r²SCAN run on non-crystalline In–Ga–Zn oxide with [In]:[Ga]:[Zn] = 5:1:6, O atom (bonded to 3 In and 1 Zn; 3.27 Å from the defect) at an O vacancy with one H 2.6 Å away (charge -1; as H on metal; the missing O was bonded to 2 In and 2 Zn; the metals nearest to the vacant site are In at 1.6 Å, In at 1.9 Å, Zn at 2.6 Å, Zn at 2.7 Å and Zn at 2.9 Å) (remark: not checked against measurements; a learned potential made the glass; it may ionize in a larger cell; metals trap two of the electrons, and in HSE06 such forms are almost never as stable as charge +1; without the cell's charged background, about 0.2 eV higher per unit of positive charge; with the core hole its sign may differ) finished: initial-state O 1s binding energy relative to the average for oxygen in the defect-free film = 0.19 eV, initial-state O 1s core-level shift (CLS) from the same atom's binding energy in the pristine structure = 0.00 eV
HSE run on interstitial O near the interface of amorphous HfO2 on amorphous In2O3, 0.3 Å into the amorphous HfO2 from interface 2, bonded to 1 Hf + 2 O at charge +2, bonded to 3 Hf at charge -2 (remark: one site in one model) finished: total spin magnetisation in charge state 0 = 0.00 μ_B, shortest bond distance from the O atom, to a neighboring O, charge state 0 = 1.435 Å, partial charge of the oxygen atom from intrinsic atomic orbitals, charge state 0 = -0.43 e
HSE run on interstitial H in amorphous Sn-Zn oxide (Sn:Zn = 1:2) (remark: a learned potential made the glass; the activation energy is too high, to judge by measurements on In-Ga-Zn oxides) finished: std. dev. over samples of the long-range hopping barrier from the deepest site, charge +1 = 0.10 eV
r2SCAN with semicore states run on non-crystalline In–Ga–Zn oxide with [In]:[Ga]:[Zn] = 2:1:3, In atom (bonded to 6 O at 2.08 to 2.50 Å), pristine, quenched model 6 (remark: such values missed their lab check, which had only other elements; a learned potential made the glass) finished: nuclear quadrupole interaction constant C_Q(¹¹⁵In) = 191 MHz
HSE run on monoclinic HfO2 (P21/c), Sc on Hf's site next to interstitial Cu, charge -1, spin 1/2, about C1 symmetry, nucleus: O with 1 Cu at 1.94 Å, 2 Hf at 2.09 to 2.13 Å and 1 Sc at 2.14 Å, 1.94 Å from the atom with the most spin (remark: this charge is never the stable one) finished: isotropic hyperfine parameter a for ¹⁷O = -24.7 MHz, axial component of the ¹⁷O hyperfine tensor, (A∥ − A_iso)/2 = -11.2 MHz, ¹⁷O NQCC = -2.15 MHz, quadrupole asymmetry parameter = 0.46, atomic spin population (Voronoi partitioning) = 0.067 electrons, s-projected spin magnetization within the atom's PAW sphere = 0.003 electrons
r2SCAN+rVV10//rev-vdW-DF2 run on surface reaction CO2(a) → CO(a) + O(a) on the Si termination of tetragonal MoSi2(112) in the presence of 7.3 preadsorbed O atoms per nm², simulation cell of 1.24 nm² in the surface plane (remark: the same calculation in rev-vdW-DF2 missed its lab check on clean surfaces' barriers; the layer has a lower arrangement that the search missed; the surface itself rearranges; counts from the reactant's rearranged layer; the top may be too high, as its layer is in a higher form than the reactant's; may include a further rebuilding of the surface; any barrier to entering the layer is left out; only an estimate, as no saddle converged) finished: transition-state energy relative to the gas-phase reactant = 0.06 eV
HSE run on Al on Si's site with added H near the interface of nitrided SiO2 on 4H-SiC(11-20), 2.1 Å into the 4H-SiC from interface 1 (remark: one site in one model; its depth differs with its charge) finished: total spin magnetisation in charge state -2 = 0.00 μ_B
rev-vdW-DF2 run on reaction HI* → H* + I* on Si-terminated NbSi2(10-12) precovered with 7.8 F per nm², simulation cell of 1.53 nm² in the surface plane (remark: this method missed its lab check on clean surfaces' barriers; the layer has a lower arrangement that the search missed; the barrier may be too high, as the path starts above the reactants' lowest state; the surface itself rearranges; counts from the reactant's rearranged layer; the top may be too high, as its layer is in a higher form than the reactant's) finished: TS energy shift, covered minus clean surface, gas-referenced = 0.50 eV
transition-state theory on RPBE with r2SCAN+rVV10's prefactor run on single Sb adatom at a square-microfacet (A-type) step on the Au(111) surface (remark: the same calculation in r2SCAN+rVV10 missed its lab check on barriers; the prefactor is assumed, and may be tenfold off) finished: frequency per pathway of exchange descent at the step edge at 25 °C = 3.1e+10 s⁻¹, frequency per pathway of exchange descent at the step edge at 100 °C = 7.5e+10 s⁻¹
r²SCAN run on ZnInGaO4 (R3m), Co on In's site finished: Bader charge on Co for defect charge state q = +1 = 1.70 e, Bader charge on Co for defect charge state q = 0 = 1.51 e, Bader charge on Co for defect charge state q = -1 = 1.38 e
r2SCAN+rVV10 on rev-vdW-DF2 geometries run on bare TiN(100), ordered monolayer of the phosphonic acid C11H23O3P (R-PO(OH)2 → RPO3H* + ½ H2, R = undec-10-enyl), 4.48 molecules per nm², 2 per cell (remark: this kind of calculation missed its lab check; such changes were mostly too negative) finished: ΔΦ = 0.86 eV
r2SCAN+rVV10 run on a Ge dangling bond (backed by two Si and one Ge) near the interface of SiO2 on relaxed Si0.25Ge0.75(001), 0.9 Å into the Si0.25Ge0.75 from interface 1, total charge 0, reaction: Ge• + HF → Ge-F + H (remark: one path at one site in one model; the released atom ends up bonded, not free; an end point may not be fully relaxed; not checked against measurements) finished: forward activation energy = 1.17 eV
r²SCAN run on a-InGaO (In:Ga = 1:5), Ga atom (with a share of the trapped electrons; neighbours O at 1.90, 1.90 and 1.91 Å; nearest metal In at 2.65 Å; 1.7 Å from the defect) at an O vacancy holding one H (charge -1; as H on metal; the missing O was bonded to 1 In and 2 Ga; nearest metals Ga at 1.7 Å, In at 1.8 Å, Ga at 2.2 Å, Ga at 3.2 Å and Ga at 3.3 Å) (remark: a learned potential made the glass; metals trap two of the electrons, and in HSE06 such forms are almost never as stable as charge +1) finished: excess s-electron population in the atomic sphere over that of the same atom in the absence of the defect = 0.09
r²SCAN run on gallium(III) arsenide, S–H complex (S_As–H_i), charge 0, C3v symmetry, local vibrational mode: the 2nd highest of 4, a bend or wag of H across its bond to Ga, 2-fold degenerate finished: kinetic energy distribution (KED) fraction for the H atom in the defect = 0.99
HSE06-D3(BJ)//r2SCAN+rVV10 with a ωB97M-V cluster correction run on amorphous SiO2 with a free OH density of 1.4 nm⁻², etch step (*O)2SiF2 + HF(g) → (*O)SiF3 + *OH (HF breaking the Si-O back bond, with a neighbouring group of the surface as the proton's relay; once the site has reacted with 1 HF), Si center, neighbors before reaction F (1.58 Å), F (1.58 Å), O (1.59 Å) and O (1.60 Å), scission of the 1.60 Å bond, 1.45 nm² cell (remark: not checked against measurements; one patch of a glass that a learned potential made; one site of one small amorphous model; other bonds change too; the surface is metastable, as it has a lower form) finished: energy change on forming the product from the separated reactants = 0.01 eV
LAK on r2SCAN geometries run on a-GaZnO (Ga:Zn = 1:1), O atom (bonded to 2 Ga and 1 Zn at 1.87 to 1.97 Å), pristine, quenched model 5 (remark: such values missed their lab check; a learned potential made the glass) finished: C_Q (e²qQ/h) of ¹⁷O = 4.91 MHz
RPBE ΔSCF on r2SCAN+rVV10 geometries run on clean (111) surface of palladium, C atom (in CO; bonded to O, and to 3 Pd of the surface) of the adsorbed product of the step CoCp(CO)2 → Co(C5H5)(CO)* + CO*, surface coverage 0.95 nm⁻² (remark: its lab check passed, but had no case like this; may be in another magnetic state; the product may have lower forms) finished: EB(C 1s) (EF = 0, calibrated to one experimental line) = 285.54 eV
r²SCAN run on copper dialuminide (I4/mcm), pair of substitutional ruthenium (replacing copper) and interstitial nitrogen atoms, θ phase, supercell of 96 sites, pair separation 5.71 Å, no common host neighbour, N coordinated by 4 Al finished: change in total relaxation volume on association of the two defects = 0.3 Å³, greatest distance moved by a host atom = 0.18 Å, net Bader charge of ruthenium = -3.91 e, minimum Ru-Cu distance = 2.50 Å, displacement of Ru from the ideal lattice site = 0.03 Å, net Bader charge of nitrogen = -2.42 e
HSE run on rutile stannic oxide, Cr atom occupying a Sn lattice site (Cr_Sn), charge -1, spin 3/2, about D2h symmetry, nucleus: O with 1 Cr at 2.02 Å and 2 Sn at 2.03 to 2.04 Å, 2.02 Å from the atom with the most spin, mean of 4 alike finished: ¹⁷O A-tensor eigenvalue of smallest magnitude = 0.86 MHz, intermediate-magnitude principal value of the ¹⁷O hyperfine tensor = 3.44 MHz, oxygen-17 hyperfine interaction tensor eigenvalue farthest from zero = 5.43 MHz, core-polarization contribution to the ¹⁷O isotropic hyperfine coupling constant = -0.20 MHz
rev-vdW-DF2 run on parallel bilayer of CdI2-type ZnI2 in AbC AbC stacking, site letters run upward through the stack, cations lowercase and anions uppercase (remark: not checked against measurements; sensitive to the choice of valence shells) finished: interlayer distance between facing atomic planes = 3.493 Å
DD-PBE0 on HSE06 geometries run on ordered Hf0.5Zr0.5O2 (Pc), F–La complex (F_O–La_Hf), polar orthorhombic phase, Hf and Zr in alternate (001) planes, charge -1, spin 1/2, on the O site with 1 Hf and 2 Zr at a mean 2.11 Å, about C1 symmetry, nucleus: Zr with 7 O at 2.07 to 2.21 Å, 3.31 Å from the atom with the most spin finished: atomic spin population (Voronoi partitioning) = 0.096 electrons
HSE run on diamond (carbon), Mg–Sn complex (Mg_C–Sn_C), minimum-energy configuration at every charge state finished: ΔEf (q = +1, EF = E_VBM) at a hydrostatic volume change ΔV/V0 = -1.5% = 982 meV, ΔEf (q = +1, EF = E_VBM) at a hydrostatic volume change ΔV/V0 = +1.5% = -959 meV, change in defect formation energy at -2% biaxial strain in the (001) plane, most favorable orientation, charge state +1, Fermi level at the VBM = 2386 meV, change in defect formation energy at +2% biaxial strain in the (001) plane, most favorable orientation, charge state +1, Fermi level at the VBM = -2044 meV, change in defect formation energy at -1% strain under uniaxial stress along [110] for charge state +1, most favorable orientation, Fermi level at the VBM = 450 meV, change in defect formation energy at +1% strain under uniaxial stress along [110] for charge state +1, most favorable orientation, Fermi level at the VBM = -692 meV
r2SCAN ΔSCF on r2SCAN+rVV10 geometries run on Si(111):Cl with a single Cl on every topmost Si atom, F atom (bonded to Si of the surface; F-surface Si 1.61 Å) of reacted XeF2 (split into Xe (with no bond to the surface) and 2 × F (on Si)), surface coverage 0.87 nm⁻² (remark: not checked against measurements; other products may be lower) finished: F 1s binding energy shift relative to F bonded to Xe in gas-phase XeF2 = -0.92 eV, initial-state term of ΔEB(F 1s) relative to F attached to Xe in XeF2 gas = 0.31 eV, F 1s BE shift due to final-state effects, referenced to F bound to Xe in XeF2 vapor = -1.23 eV
r²SCAN run on antipolar ZrO2 (Pbca) with Al at 12.5% of cation sites and 3.12% of O sites left vacant for charge compensation, dopants filling neighbouring cation planes sequentially, planes normal to b of the polar phase, variable-cell relaxation to zero stress, Zr28Al4O62 supercell (remark: not checked against measurements) finished: shortest pseudocubic lattice parameter = 4.985 Å, intermediate edge length of the pseudocubic cell = 5.066 Å, long-axis lattice parameter of the pseudocubic cell = 5.234 Å
LAK on r2SCAN geometries run on non-crystalline In–Ga–Zn oxide with [In]:[Ga]:[Zn] = 1:3:2, H atom (neighbours In at 1.84 Å (which has 4 O), In at 2.29 Å (5 O); nearest O at 2.47 and 2.47 Å) at interstitial H (charge -1; as H on metal; nearest metals In at 1.8 Å, In at 2.3 Å, Ga at 2.4 Å, Ga at 2.7 Å and Ga at 3.1 Å) (remark: such values missed their lab check, which had only other elements; a learned potential made the glass; usually not the lowest form at this charge; includes a lasting rearrangement of the glass) finished: ²H quadrupole coupling C_Q (eQV_zz/h) = 0.050 MHz, η (EFG) = 0.21
DD-PBE0 on HSE06 geometries run on corundum (aluminium oxide), Ga–Y complex (Ga_Al–Y_Al), charge -1, spin 1/2, about C1 symmetry, nucleus: Y with 6 O at 2.03 to 2.34 Å, part of the defect, 2.75 Å from the atom with the most spin (remark: this charge is never the stable one) finished: atomic spin population (Voronoi partitioning) = 0.071 electrons
HISS run on interstitial H near the interface of pseudomorphic Ge on Si(001), 0.0 Å into the Si from interface 1, bonded to 1 Ge + 1 Si at charge +1, bonded to 1 Si at charge -1, Fermi level at the VBM of Ge, against H2 molecules (remark: one site in one model; not checked against measurements) finished: defect formation energy in charge state +1 = 1.67 eV, defect formation energy in charge state 0 = 2.00 eV, defect formation energy in charge state -1 = 1.88 eV
HSE run on aluminum nitride, Li–Ti complex (Li_Al–Ti_Al), charge 0, spin 1/2, about Cs symmetry, nucleus: Al with 4 N at 1.87 to 1.90 Å, 1.89 Å from the atom with the most spin (remark: the isotropic part lacks core polarization) finished: a_iso(²⁷Al) = -27.2 MHz, axial part b of the aluminum-27 hyperfine interaction (A∥ = A_iso + 2b) = 1.16 MHz
HSE06 on r2SCAN+rVV10 geometries run on polar orthorhombic (Pca21) HfO2 with Ce on 12.5% of the cation sites, (001) film at 0% biaxial strain, one quasi-random Hf28Ce4O64 cell, uniform polarization reversal with oxygen crossing the cation planes, through Pbcm finished: calculated energy gap (at the transition state) = 3.78 eV
r2SCAN+rVV10 run on amorphous WO3, reaction W-O + HBr → W-Br + H-O of one molecule with one W-O bond, at one 1.7 Å bond picked for a low transition state, with the attacked W bonded to 4 O, and the leaving O to 1 W, in the product (remark: a learned potential made the glass; other bonds change too; its cells are open ones, with large voids; the molecule splits at another bond first; the attacked bond doesn't fully break) finished: W–O distance for the scissile bond (attacked to departing atom) = 1.84 Å, W–Br_mol distance at the attacked W = 2.88 Å, distance between the attacking molecule's bromine and the transferring hydrogen = 4.16 Å, distance d(O–H) between the leaving and transferred atoms = 0.98 Å
LAK on r2SCAN geometries run on a-GaZnO (Ga:Zn = 2:1), Ga atom (bonded to 5 O at 1.85 to 2.02 Å), pristine, quenched model 4 (remark: such values missed their lab check; a learned potential made the glass) finished: ⁷¹Ga quadrupole coupling constant (C_Q) = 8.1 MHz
TASK run on H interstitial near the o-HfO2(100)/a-Al2O3 interface, 3.5 Å from interface 1 in a-Al2O3, bonded to 1 O for q = +1 and to 2 Al for q = -1 (remark: one site in one model; a metastable level in HSE06; its depth differs with its charge; the same calculation in HSE06 missed its lab check) finished: thermodynamic transition level (+1/0) with respect to the valence band maximum of orthorhombic HfO2 = 5.30 eV